Computed values

Q: What does DFT (r2SCAN) give for the point defect Ga$_{Si}^{0}$ (4-fold site) in La$_{2}$Ni$_{4}$GaSi$_{3}$ [P$\bar{4}$m2, #115] (30 atoms/cell)?
A: The average outward breathing displacement of the defect's nearest neighbours is 0.091 Å and the largest host-atom relaxation distance is 0.091 Å.

Task: estimate the DFT (r2SCAN) result for the point defect v$_{H}^{0}$ (12-fold site) in Ba$_{2}$CdH$_{6}$ [I4/mmm, #139] (45 atoms/cell).
Answer: average outward breathing displacement of the defect's nearest neighbours -0.018 Å and largest host-atom relaxation distance 0.084 Å

Q: What does DFT (r2SCAN) give for a neutral Ba-on-Sr antisite (site 2 of 2) in BaSr3S4 [Cmmm] (48-atom cell)?
A: The average outward breathing displacement of the defect's nearest neighbours is 0.077 Å and the largest host-atom relaxation distance is 0.085 Å.

Q: What does DFT (r2SCAN) give for the point defect v$_{Ni}^{0}$ in Mo$_{2}$RhNi [Pmmm, #47] (32 atoms/cell)?
A: The average outward breathing displacement of the defect's nearest neighbours is -0.005 Å and the largest host-atom relaxation distance is 0.105 Å.

Q: What does hybrid DFT (HSE06) give for the point defect In$_{Al}^{0}$ (site 2 of 5) in In$_{2}$Al$_{5}$AsSb$_{6}$ [Imm2, #44] (28 atoms/cell)?
A: The average outward breathing displacement of the defect's nearest neighbours is 0.115 Å and the largest host-atom relaxation distance is 0.117 Å.

Task: estimate the DFT (r2SCAN) result for the point defect v$_{Sc}^{0}$ in Sc$_{4}$FeRh$_{3}$ [I4/mmm, #139] (32 atoms/cell).
Answer: average outward breathing displacement of the defect's nearest neighbours -0.044 Å and largest host-atom relaxation distance 0.249 Å

Q: What does DFT (r2SCAN) give for the point defect v$_{Cu}^{0}$ (next to 2 Au, 6 Cu and 4 Pt) in Pt$_{2}$AuCu$_{5}$ [I4/mmm, #139] (32 atoms/cell)?
A: The average outward breathing displacement of the defect's nearest neighbours is -0.021 Å and the largest host-atom relaxation distance is 0.076 Å.

Task: estimate the DFT (r2SCAN) result for the point defect Mo$_{Rh}^{0}$ in WMoRuRh [Pmmm, #47] (32 atoms/cell).
Answer: average outward breathing displacement of the defect's nearest neighbours 0.025 Å and largest host-atom relaxation distance 0.047 Å